Calculated properties

Within MACE-MPA-0 (machine-learned potential), FeCo2Ge4 (C2/m) (+2.4% biaxial strain in the (001) plane, other dimensions held) is found to have a strain energy of 9.550 meV per atom and an average of the two in-plane principal stresses (tension taken as positive) of 4.079 GPa.
NaCu2VS4 (P-42m) (+2.4% uniaxial strain along [110], other dimensions held) was studied in PBEsol, where its strain energy equals 2.361 meV per atom and its stress along the uniaxial loading direction (positive for tension) equals 1.440 GPa.
Nb2TaV2Al (C2/m) (+3% shear strain between [001] and [010]) was studied in PET-MAD-S 1.6 (machine-learned potential), where its strain energy equals 3.010 meV per atom and its shearing stress (τ) equals 1.883 GPa.
Au1 Co1 Cu1 Ni2 (P4mm) (+0.8% biaxial strain in the (001) plane) was studied in HSE06 (remark: doubtful), where its strain energy equals -17.96 meV per atom and its average of the two in-plane principal stresses (tension taken as positive) equals 0.695 GPa.
Ir8 Ni3 (C2/m) (+0.75% uniaxial strain along [001]) was studied in PET-OMat-S (machine-learned potential), where its strain energy equals 0.715 meV per atom and its stress along the uniaxial loading direction (positive for tension) equals 2.228 GPa.
C1 Si5 (P2/m) (-1.5% biaxial strain in the (001) plane) was studied in Tersoff (force field), where its strain energy equals 6.527 meV per atom and its average of the two in-plane principal stresses (tension taken as positive) equals -4.378 GPa.
Within PBEsol, SiO2 (Ia-3d) (+1.5% biaxial strain in the (111) plane) is found to have a strain energy of 3.251 meV per atom and an average of the two in-plane principal stresses (tension taken as positive) of 2.078 GPa.
O16 Se1 Sr2 Te1 V4 (C2/m) (+1% uniaxial strain along [100]) was studied in MACE-MPA-0+D3(BJ) (machine-learned potential), where its strain energy equals 0.231 meV per atom and its stress along the uniaxial loading direction (positive for tension) equals 0.483 GPa.
Within PBEsol, Pb7SSe4Te2 (R-3m) (+0.8% uniaxial strain along [11-20]) is found to have a strain energy of 0.304 meV per atom and a stress along the uniaxial loading direction (positive for tension) of 0.434 GPa.
hexagonal chromium disilicide (-0.5% uniaxial strain along [0001]) was studied in r2SCAN, where its strain energy equals 0.379 meV per atom and its stress along the uniaxial loading direction (positive for tension) equals -2.088 GPa.
A two-dimensional (2D) nanosheet of S1 Sb4 Se1 Te4 (+1% uniaxial strain along a shortest lattice vector) was studied in CHGNet 0.3.0 (machine-learned potential), where its strain energy equals 0.097 meV per atom and its in-plane uniaxial stress (+ tensile, − compressive) equals 0.103 N/m.
B1 Fe2 Ni1 (I-4) (+0.5% uniaxial strain along [001]) was studied in PET-OMat-S (machine-learned potential), where its strain energy equals 0.216 meV per atom and its stress along the uniaxial loading direction (positive for tension) equals 1.433 GPa.
Al1 As1 In3 P3 (P3m1) (-1.5% biaxial strain in the (0001) plane) was studied in PET-MAD-S 1.6+D3(BJ) (machine-learned potential), where its strain energy equals 5.150 meV per atom and its average of the two in-plane principal stresses (tension taken as positive) equals -2.275 GPa.
Within PBEsol, Al2 In3 P1 Sb4 (Cm) (+1.5% shear strain between [010] and [001]) is found to have a strain energy of 0.483 meV per atom and a shearing stress (τ) of 0.343 GPa.
Cd1 Pb4 S3 Se2 (I4/mmm) (-2.4% uniaxial strain along [001]) was studied in r2SCAN, where its strain energy equals 5.823 meV per atom and its stress along the uniaxial loading direction (positive for tension) equals -3.010 GPa.
Within EAM (force field), Ni1 Ti1 (P31m) (+2% uniaxial strain along [0001], other dimensions held) (remark: doubtful) is found to have a strain energy of 4.192 meV per atom and a stress along the uniaxial loading direction (positive for tension) of 4.595 GPa.